monoclinic Al5Co (#10), Al_Co^× defect, 36 atoms per supercell by DFT (LDA) => mean density of states in a window of roughly ±0.4 eV centred on EF 0.398 states/eV per atom
rhombohedral Al2CdO3S (#166) by DFT-PBEsol => computed bandgap 1.61 eV
BrCsI2Sn perovskite (#123) by revPBE => electron band mass 0.09 m0
BiMg, (11-20)-oriented film, thickness ~9 Å, Zn replacing the outermost Mg atoms by DFT-PBE => vacuum work function 3.94 eV
cubic Laves phase Pt2Sr, v_Sr^× defect, 24-atom host supercell, Pt-rich regime by TPSS (remark: doubtful: it includes the strain energy of another functional's geometry) => defect formation enthalpy ΔHf -0.08 eV
trigonal BInP2 (#156), (11-20) surface, slab thickness = 7.2 Å by DFT-PBE => computed Eg (direct) 0.933 eV
orthorhombic ordered In0.5Ga0.5Sb0.25P0.75 (#42) by DFT-PBEsol => hole effective mass mh* harmonically averaged over directions 0.084 m0, excess enthalpy over a mechanical mixture of P-4m2 InGaSb2 and P-4m2 InGaP2 32.53 meV atom⁻¹
AlCuIn, (110)-oriented film, with a thickness of about 9 Å by DFT (LDA) => vacuum work function 4.61 eV
monoclinic N3PW2 (#8) by PET-OMat-S (machine-learned potential) => average volume per atom 11.2 Å³/atom
InAlNSb (R3m), (11-20) surface, 5.9 Å film by PBE+D3(BJ) (remark: doubtful: it includes the strain energy of another functional's geometry) => surface formation energy 0.67 J m-2
Na4SnO3 (P1), neutral Na vacancy (site 4 of 4), 32-atom cell by DFT-PBEsol (remark: doubtful: the moment doesn't fit the electron count, so bands are partly filled on this k-mesh) => computed width of the largest electronic gap close to EF 1.913 eV, computed occupied-unoccupied gap 0.000 eV
phi-AgIn2 (I4/mcm) by DFT-PBEsol => mean density of states in a window of roughly ±0.2 eV centred on EF 0.418 states/eV per atom